DFT results

Crystal  Case  Method  Remark  IR intensity per cell with the field normal to the surface [km/mol]
α-cristobalite SiO2(101) with 4.9 single silanols per nm²  band of the symmetric C-H stretch of CH2 bonded to C and O (3 modes per cell) at the reacting site after the step O-H* + Hf(OEt)4 → O-Hf(OEt)3* + EtOH, 1.6 nm² cell  PBEsol  not checked against measurements; the product may have lower forms  100